DFT results

| Formula | Theory | Remark | Pairing energy (energy released on pairing) for neutral pair from neutral constituents [eV] |
|---|---|---|---|
| S on Se's site beside a vacancy of Se across the layer in free-standing monolayer 2H-WSe2 | r2SCAN+rVV10 | not checked against measurements | 0.08 |
| Y_Mo-V_Se defect pair in a free-standing 2H-MoSe2 monolayer | DFT-HSE06 | not checked against measurements | 0.86 |